With r2SCAN meta-GGA, we obtain for Sb on the Mg site in rutile F2Mg (P42/mnm) a d_min(Sb–F), q = -1 of 2.21 angstrom, an off-centre displacement of the Sb atom at charge -1 of 0.03 angstrom, a d_min(Sb–F), q = -2 of 2.13 angstrom, an off-centre displacement of the Sb atom at charge -2 of 0.96 angstrom, a d_min(Sb–F), q = -3 of 2.18 angstrom and an off-centre displacement of the Sb atom at charge -3 of 1.06 angstrom.